Calculated properties

Task: estimate the PBEsol ΔSCF on r2SCAN+rVV10 geometries result for a C atom (bonded to 3 H and C; 1.8 Å above the adsorbate-free surface's top heavy atom) of intact adsorbed GaEt3 on clean (-111)-oriented monoclinic ZrO2 surface (coverage 0.75 per nm²) (remark: not checked against measurements).
Answer: shift in carbon 1s binding energy from that of carbon bonded to 3 H and one C in gaseous triethylgallium (TEG) -0.75 eV

Q: What does DD-r2SCAN give for Y_Hf-V_O in ordered Hf0.5Zr0.5O2 in Pc, No. 7 (an ordered alloy, in its lowest form at each charge) (remark: the supercell may bias an open shell's anisotropy; not checked against measurements)?
A: The algebraically smallest eigenvalue of Pij, the elastic dipole tensor, in the 0 charge state (positive if the crystal expands) is 5.1 eV, the intermediate eigenvalue of the elastic dipole tensor in charge state 0 (positive for lattice expansion) is 6.0 eV and the elastic dipole tensor, max. principal value (q = 0, > 0 for expansion) is 8.6 eV.

Task: estimate the HSE06 ΔSCF on r2SCAN geometries result for Si on Al's site next to a vacancy of Al in zinc-blende AlAs in F-43m (charge -2, atom: As with 3 Al at 2.40 to 2.41 Å, 2.2 Å from the defect) (remark: such values missed their lab check; one k-point can split like atoms by about 0.3 eV).
Answer: As 3d core-level shift relative to the perfect crystal -1.51 eV

Task: estimate the r2SCAN+rVV10//rev-vdW-DF2 result for SiH3SiH2 adsorbed on Mo(321) precovered with 5.4 I per nm² (1.11 nm² cell) (remark: the same calculation in rev-vdW-DF2 missed its lab check on clean surfaces; an adsorbate has partly split; an adsorbed state may be short-lived).
Answer: formation energy ΔEf with respect to gaseous SiH4 and H2 -2.00 eV and weakening of adsorption relative to the clean surface (positive if weaker) 1.82 eV

Task: estimate the r2SCAN-D4//ωB97X-D3(BJ) result for the gas-phase metathesis reaction Nb(N(CH3)2)5 + BH3 ⟶ NbH(N(CH3)2)4 + BH2N(CH3)2 (remark: not checked against measurements).
Answer: 298 K enthalpy of the transition structure for elementary step 2 of 2 on the singlet PES relative to infinitely separated reactants -119.6 kJ mol⁻¹

Task: estimate the HSE06 result for Ga_Si-F_i in 4H-CSi (4H polytype, charge -1, spin 1/2, on the hexagonal site of Si, about C1 symmetry) (remark: this charge is never the stable one).
Answer: net spin magnetization summed over all C sites 0.85 electrons, net spin magnetization summed over all F sites 0.06 electrons, net spin magnetization summed over all Ga sites 0.04 electrons and net spin magnetization summed over all Si sites 0.04 electrons

Q: What does rev-vdW-DF2 give for the reaction cyclo[C(CH3)(SiI)CHCHCHCH]* → (MeCp)* + SiI* on Sc/Si-terminated ScSi(010) (axes c < a < b) (remark: this method missed its lab check; the path may rise further; the barrier may be far too high, as the path may not begin at the reactant's lowest pose; only an estimate, as no saddle converged; further bonds break past the saddle)?
A: The energy barrier for the surface reaction from the adsorbed initial state is 0.84 eV.

Task: estimate the r²SCAN result for an O atom (bonded to 1 In, 1 Ga and 1 Zn; 3.53 Å from the defect) at an O vacancy holding one H (charge +1; as H on metal; the missing O was bonded to 3 In and 1 Zn; nearest metals In at 2.2 Å, In at 2.5 Å, Zn at 2.5 Å, In at 2.5 Å and In at 3.0 Å) in non-crystalline In–Ga–Zn oxide with [In]:[Ga]:[Zn] = 1:3:6 (remark: such values missed their lab check; a learned potential made the glass).
Answer: NQCC C_Q for ¹⁷O 4.92 MHz and EFG asymmetry parameter η 0.76